Computed values

Calculations on the (100) surface of La3Al2Sn2 [Immm] (6.6 Å film) with HSEsol yield a density of states N(E) averaged over approximately EF ± 0.2 eV of 0.734 states/eV per atom.
Calculations on the (11-20) facet of rhombohedral Fe-Pt-Ni compound Fe₂PtNi [R-3m] (7.8 Å thick film) with HSE06 hybrid DFT yield a density of states N(E) averaged over approximately EF ± 0.2 eV of 0.265 states/eV per atom, a degree of spin polarisation around EF of 18.88 % and a maximum local spin moment of 3.354 Bohr magnetons.
With DFT (PBEsol), we obtain for RuPt2Au [R-3m] a density of states N(E) averaged over approximately EF ± 0.2 eV of 1.027 states/eV per atom, an average vF of 4.262 10⁵ m/s, a Voigt–Reuss–Hill shear modulus of 80.32 GPa, an aggregate Young's modulus Y (VRH) of 218.5 GPa, an elastic modulus C11 of 417.6 GPa and an elastic modulus C12 of 206.2 GPa.
Calculations on the (1 0 0) facet of tetragonal Au-Cu compound AuCu₃ [I4/mmm] (5.6 Å thick film) with HSE06 hybrid DFT (remark: doubtful) yield a density of states N(E) averaged over approximately EF ± 0.2 eV of 0.239 states/eV per atom.
Calculations on the (10-11) facet of rhombohedral Ir-Pt-Ni compound IrPt₃Ni₃ [R-3] (11.0 Å thick film) with r2SCAN meta-GGA yield a density of states N(E) averaged over approximately EF ± 0.2 eV of 1.048 states/eV per atom, a degree of spin polarisation around EF of -35.70 % and a maximum local spin moment of 1.034 Bohr magnetons.
With DFT (PBEsol), we obtain for a (110)-oriented slab of molybdenum phosphide (approx. thickness 8 Å, As instead of the outermost P) a density of states N(E) averaged over approximately EF ± 0.2 eV of 0.825 states/eV per atom.
With DFT (PBEsol), we obtain for the (010) surface of LaNiAu2 [Cmcm] (14.6 Å film) a density of states N(E) averaged over approximately EF ± 0.2 eV of 0.603 states/eV per atom.
Calculations on monoclinic Cu₅Sb (copper antimonide) [C2/m] with EV93 yield a density of states N(E) averaged over approximately EF ± 0.2 eV of 0.259 states/eV per atom.
Calculations on monoclinic In₂Sb₂Se₃Te₃ [C2/m] with r²SCAN+D4+SOC yield a density of states N(E) averaged over approximately EF ± 0.2 eV of 0.354 states/eV per atom.
Calculations on the (10-10) facet of hexagonal MoNiAs (molybdenum nickel arsenide) [P-62m] (20.6 Å thick film) with HSE06 hybrid DFT yield a density of states N(E) averaged over approximately EF ± 0.2 eV of 0.482 states/eV per atom.
Calculations on the (1 0 0) facet of monoclinic Ti-Nb compound TiNb₄ [C2/m] (20.2 Å thick film) with SG4 yield a density of states N(E) averaged over approximately EF ± 0.2 eV of 1.440 states/eV per atom.
Calculations on the (010) surface of Sr5AgO6 [C2/m] (5.3 Å film) with r2SCAN meta-GGA yield a density of states N(E) averaged over approximately EF ± 0.2 eV of 0.311 states/eV per atom.
With r²SCAN+rVV10, we obtain for the (110) surface of Sc3RhNi2 [P4/mmm] (4.4 Å film) (remark: doubtful) a density of states N(E) averaged over approximately EF ± 0.2 eV of 0.691 states/eV per atom.
With r²SCAN+D3(BJ)-ATM, we obtain for tetragonal V₅S₄ (vanadium sulfide) [I4/m] a density of states N(E) averaged over approximately EF ± 0.2 eV of 0.593 states/eV per atom.
Calculations on a (001)-oriented slab of Pd-Al compound Pd₂Al (approx. thickness 15 Å, Au instead of the outermost Pd) with r2SCAN meta-GGA (remark: doubtful) yield a density of states N(E) averaged over approximately EF ± 0.2 eV of 0.336 states/eV per atom.
Calculations on the (11-20) facet of hexagonal Ti₂VC (titanium vanadium carbide) [P6₃/mmc] (4.4 Å thick film) with HSE06 hybrid DFT yield a density of states N(E) averaged over approximately EF ± 0.2 eV of 0.364 states/eV per atom.
With DFT (PBEsol), we obtain for the (1 1 0) facet of cubic Ta-Ru compound Ta₃Ru [Fm-3m] (4.5 Å thick film) (remark: doubtful) a density of states N(E) averaged over approximately EF ± 0.2 eV of 0.768 states/eV per atom.
With LDA+SOC, we obtain for Fe3Pt2Ni [C2/m] a density of states N(E) averaged over approximately EF ± 0.2 eV of 0.868 states/eV per atom, a maximum local spin moment of 2.647 Bohr magnetons and a magnitude of the largest atomic orbital magnetic moment of 0.061 Bohr magnetons.
Calculations on the (1 0 0) facet of orthorhombic Sr-Cu-Zn compound SrCuZn₃ [Cmcm] (9.0 Å thick film) with r2SCAN meta-GGA yield a density of states N(E) averaged over approximately EF ± 0.2 eV of 0.529 states/eV per atom.
Calculations on orthorhombic Fe-Rh-Pd compound Fe₃RhPd₂ [Cmmm] with r2SCAN meta-GGA yield a density of states N(E) averaged over approximately EF ± 0.2 eV of 0.735 states/eV per atom, a degree of spin polarisation around EF of -56.52 % and a maximum local spin moment of 3.185 Bohr magnetons.
With r²SCAN+SOC, we obtain for Sc5PtAu4 [P4/mmm] a density of states N(E) averaged over approximately EF ± 0.2 eV of 0.585 states/eV per atom.
Calculations on the (0 0 1) facet of tetragonal Rh-Zn compound Rh₂Zn [I4/mmm] (21.9 Å thick film) with r2SCAN meta-GGA yield a density of states N(E) averaged over approximately EF ± 0.2 eV of 1.416 states/eV per atom.
With TASK, we obtain for the (1 1 0) facet of cubic Mg-Mn-Rh-Pt compound MgMnRhPt [F-43m] (6.5 Å thick film) a density of states N(E) averaged over approximately EF ± 0.2 eV of 0.554 states/eV per atom, a degree of spin polarisation around EF of 26.42 % and a maximum local spin moment of 4.295 Bohr magnetons.
Calculations on the (1 0 1) facet of tetragonal Zr-Co-Au compound Zr₂Co₂Au [P4/mbm] (10.3 Å thick film) with EV93 yield a density of states N(E) averaged over approximately EF ± 0.2 eV of 0.816 states/eV per atom.
With r2SCAN meta-GGA, we obtain for the (10-10) facet of hexagonal Sc-Pd-Ga compound ScPdGa [P-62m] (18.9 Å thick film) a density of states N(E) averaged over approximately EF ± 0.2 eV of 0.631 states/eV per atom.
With r2SCAN meta-GGA, we obtain for a (100) film of SrScSn (about 7 Å thick (on the ordered crystal's own axes), with Mn for the outermost Sc) a density of states N(E) averaged over approximately EF ± 0.2 eV of 0.409 states/eV per atom, a degree of spin polarisation around EF of 20.59 % and a maximum local spin moment of 4.127 Bohr magnetons.
Calculations on the (010) surface of Cs4PtO4 [C2/m] (9.9 Å film) with SG4 yield a density of states N(E) averaged over approximately EF ± 0.2 eV of 1.301 states/eV per atom.
Calculations on the (11-20) facet of trigonal BaSc₂S₃ (barium scandium sulfide) [P-3m1] (3.8 Å thick film) with r2SCAN meta-GGA yield a density of states N(E) averaged over approximately EF ± 0.2 eV of 0.540 states/eV per atom.
With WC, we obtain for the (1 1 0) facet of tetragonal Ti-V-Mn compound Ti₂V₂Mn [I4/mmm] (8.5 Å thick film) a density of states N(E) averaged over approximately EF ± 0.2 eV of 1.532 states/eV per atom.
With SOGGA, we obtain for the (1 0 0) facet of orthorhombic Sr-La-Ag compound SrLa₅Ag₆ [Cmmm] (8.0 Å thick film) a density of states N(E) averaged over approximately EF ± 0.2 eV of 1.090 states/eV per atom.
With DFT (PBEsol), we obtain for the (0 0 1) facet of tetragonal Ru-Pt compound RuPt₂ [I4/mmm] (5.8 Å thick film) (remark: doubtful) a density of states N(E) averaged over approximately EF ± 0.2 eV of 1.391 states/eV per atom.
Calculations on the (11-20) surface of ScPt4Al3 [R-3m] (8.6 Å film) with DFT (PBEsol) yield a density of states N(E) averaged over approximately EF ± 0.2 eV of 0.417 states/eV per atom.